Computed values

monoclinic ZrO2 in P21/c, Mn on Zr's site, charge -1, spin 2, about C1 symmetry, nucleus: Zr with 7 O at 2.06 to 2.31 Å, 3.3 Å from the atom with the most spin
functional: HSE06
remark: not checked against measurements
⁹¹Zr quadrupole coupling constant CQ: -27.7 MHz
asymmetry parameter η: 0.10

ordered Hf0.5Zr0.5O2 in Pc, monoclinic, Al–N complex (Al_Hf–N_O), polar orthorhombic phase, Hf and Zr in alternate (001) planes, charge -1, spin 1/2, on the O site with 2 Hf and 1 Zr at a mean 2.11 Å, about C1 symmetry, nucleus: Zr with 6 O at 2.01 to 2.34 Å and 1 N at 2.25 Å, 2.25 Å from the atom with the most spin
functional: r²SCAN on HSE06 geometries
remark: this charge is never the stable one
⁹¹Zr quadrupole coupling constant CQ: 26.0 MHz
N↑ − N↓ in the atom's Voronoi cell: -0.006 electrons